Computed values

PBEsol on r2SCAN+rVV10 geometries run on TiO2 (rutile), (110) film at +2% biaxial strain, space group Ima2, the ideal rutile cell's axes a ≤ b (remark: not checked against measurements) finished: mean Born effective charge Z*aa of Ti = 5.97 e, average Born effective charge of Ti along the b axis = 5.97 e, avg. Ti Born effective charge (BEC, cc component) = 7.41 e, mean Born effective charge Z*aa of O = -2.98 e, average Born effective charge of O along the b axis = -2.98 e, avg. O Born effective charge (BEC, cc component) = -3.71 e